r²SCAN run on LaPt2Al9 (space group I41/amd) finished: number of 3p electrons per aluminum atom in filled states = 2.1, occupied Al 3p band center relative to the Fermi level = -4.46 eV
r²SCAN run on Sr2CaRuO6 (space group I4/m) finished: heat of formation = -2.4 eV per atom
r²SCAN run on Sc6Ir5Sn (space group Immm) finished: intraband plasma frequency = 3.49 eV, root mean square (RMS) electron velocity on the Fermi surface = 4.48 ×10⁵ m/s, figure of merit ρ_0λ = 19.6 ×10⁻¹⁶ Ω m², min. plasma freq. = 3.22 eV, ω_p,max = 3.76 eV, ρλ product along the best axis = 15.7 ×10⁻¹⁶ Ω m²
r²SCAN+rVV10 run on La6Bi3SbSe2 (space group C2/m) finished: incompressibility = 60 GPa